Crystal; Space group; Case; Functional; Remark; Result
cubic NiAl; Pm-3m; (110)[001] shear with a fixed superimposed hydrostatic pressure of 8 GPa, other stresses relaxed to their hydrostatic values, stress and strain in excess of the hydrostatic preload; r²SCAN; -; "strain enthalpy at 1.4% shear strain 1.0 meV atom⁻¹; strain enthalpy at 3.5% shear strain 6.5 meV atom⁻¹; strain enthalpy at 7% shear strain 25.7 meV atom⁻¹; strain enthalpy at 10.5% shear strain 56.5 meV atom⁻¹; strain enthalpy at 14% shear strain 96.9 meV atom⁻¹; strain enthalpy at 17.5% shear strain 144.8 meV atom⁻¹"
wurtzite GaN containing 50 at.% scandium relative to total cations; -; (0001) film, biaxial strain ε = +1%, one Ga24Sc24N48 quasirandom cell, no domain walls; LDA; not checked against measurements; "e33 3.62 C m⁻²; e31 -0.70 C m⁻²; e15 -0.16 C m⁻²; piezoelectric modulus e31,f of a laterally clamped film -4.56 C m⁻²"
adsorbate-free (111) surface of CoSi2 with Si/Co/Si as its top three atomic layers; -; "surface Si atom (bonded to 3 Co, and to N of the adsorbate; 0.2 Å above the adsorbate-free surface's top heavy atom) beside intact adsorbed SiMe3(NMe2), adsorbed at a surface density of 0.91 × 10¹⁴ per cm²"; PBEsol ΔSCF on r²SCAN+rVV10 geometries; its lab check passed, but had no case like this; "silicon 2p3/2 electron binding energy below the Fermi level after calibration against a single experimental peak 99.51 eV; Si 2p3/2 CLS relative to the substrate component -0.07 eV"
CH2-bridged OSG (SiCOH) with CH2 at 25% of the bridging sites (modeled as Si32C16O48H32); -; one He atom; r²SCAN+rVV10; "not checked against measurements; the glass is a bond-switching model"; "insertion energy at the most favorable site (from the gas phase, negative when bound, median across 5 cells) -0.03 eV; ZPE-corrected solution energy at the most stable site (relative to the free gas, negative if bound, median of 5 cells) -0.02 eV"
ligand-exchange equilibrium [VO2(OH)2]⁻ + HF ⇌ [VO2F(OH)]⁻ + H2O in water; -; -; r²SCAN-D4/SMD//B3LYP-D4 with 12 explicit outer waters; not checked against measurements, and ωB97M-V/SMD's mean absolute error on binding constants is 1.8 log units; log Keq at 25 °C 2.4
sapphire (Al2O3); -; tungsten substituting for aluminum, best-case growth conditions for incorporation, μ_W = 0 eV and μ_Al = -3.49 eV with the elemental standard states as zero; r²SCAN with HSE06 band edges; "an unsure finite-size correction; not checked against measurements"; "ΔEf(q = -4) with the Fermi energy at the VBM 34.03 eV; ΔEf(q = -5) with the Fermi energy at the VBM 42.86 eV"
amorphous InGaZnO4; -; "Ga atom (bonded to 4 O; 2.39 Å from the defect) at interstitial H (charge -1; as a hydroxyl; nearest metals Ga at 2.4 Å, Zn at 2.6 Å, In at 2.8 Å, Ga at 3.1 Å and Zn at 3.3 Å)"; LAK on r²SCAN geometries; "such values missed their lab check; a learned potential made the glass; metals trap two of the electrons, and in HSE06 such forms are almost never as stable as charge +1; includes a lasting rearrangement of the glass"; ⁷¹Ga C_Q -24.9 MHz
gaseous LaCl3(NH3); -; -; PBE0-D3(BJ); -; "dipole moment μ 2.98 D; energy of the highest-lying occupied molecular orbital -8.47 eV; calculated ε_LUMO − ε_HOMO 7.06 eV; E_ZPVE 106.1 kJ/mol; S°_298 414 J/(mol K); strongest infrared absorption peak, harmonic wavenumber 306 cm-1"
a single Zr adatom on bare Si(100), with buckled dimers (p(2×2)); -; -; transition-state theory on rev-vdW-DF2; "the same calculation in r2SCAN+rVV10 missed its lab check on barriers; assumes that the spin changes freely along the path; the prefactor is assumed, and may be tenfold off"; "jump rate per path along the easiest diffusion direction at 25 °C 3.9e-19 s⁻¹; jump rate per path along the easiest diffusion direction at 100 °C 9.1e-13 s⁻¹; jump rate per path along the easiest diffusion direction at 250 °C 1.8e-05 s⁻¹; jump rate per path along the easiest diffusion direction at 400 °C 0.21 s⁻¹"
adlayer of OH on the Si-terminated (10-12) surface of NbSi2; -; periodic surface cell of 1.53 square nanometres; RPBE//rev-vdW-DF2; not checked against measurements; "adlayer formation energy per adsorbate at 0.7/nm², with gaseous H2O and H2 as reference states -0.83 eV; adlayer formation energy per adsorbate at 2.0/nm², with gaseous H2O and H2 as reference states -0.83 eV; adlayer formation energy per adsorbate at 3.9/nm², with gaseous H2O and H2 as reference states -0.73 eV"
gas-phase ion-pair formation e⁻ + AlMe2(SiCl3) → AlMe2⁺ + SiCl3⁻ + e⁻; -; -; ωB97M-V//ωB97X-D3(BJ); not checked against measurements; thermochemical reaction threshold ΔE(0 K) 6.25 eV
hexagonal La2O3; P-3m1; interstitial O, charge +1, spin 1/2, about Ci symmetry, nucleus: La with 7 O at 2.28 to 2.73 Å, 2.55 Å from the atom with the most spin, mean of 2 alike; DD-PBE0 on HSE06 geometries; "this charge is never the stable one; the isotropic part lacks core polarization"; "¹³⁹La isotropic hyperfine coupling constant 16.4 MHz; anisotropic ¹³⁹La hyperfine coupling constant b (A∥ = a + 2b) 21.0 MHz"
freestanding monolayer 2H-MoTe2 with CO at the Te site; -; -; dielectric-dependent range-separated hybrid r²SCAN; such values missed their lab check; "donor level (0/+1) above Ev 0.19 eV; donor ionization energy (0/+1) 1.71 eV; ε(+1/0) vs. vacuum -5.21 eV; acceptor ionization energy (−1/0) 1.28 eV; acceptor level (−1/0) below Ec 0.63 eV; ε(0/-1) vs. vacuum -4.12 eV"
cubic Ta; Im-3m; freestanding (110) thin film (t = 3.98 nm), at 300 K, for charge transport in the [001] direction in a slab of 17 atomic planes; PBEsol on rescaled r²SCAN geometries; not checked against measurements; "ballistic-limit G/W (chemical potential shift Δμ = -0.2 eV) 96.8 G₀/nm; ballistic-limit G/W (chemical potential shift Δμ = -0.1 eV) 92.4 G₀/nm; ballistic-limit G/W (chemical potential shift Δμ = +0.1 eV) 82.3 G₀/nm; ballistic-limit G/W (chemical potential shift Δμ = +0.2 eV) 77.7 G₀/nm"
gaseous Rh(acac)(C2H4)2⁺; -; doublet, cation of: (acetylacetonato)bis(ethylene)rhodium; ωB97X-D3(BJ); -; zero-point energy correction 6.112 eV
wurtzite Al0.67Sc0.33N containing 8.33 at.% lanthanum relative to total cations; -; (0001) layer biaxially strained by -2%, one Al28Sc16La4N48 quasirandom cell, no configurational averaging; r²SCAN+rVV10; -; "crystal density 3.894 g cm⁻³; effective frequency of polar phonons polarised perpendicular to c 547 cm-1; effective polar phonon frequency for E ∥ c 464 cm-1"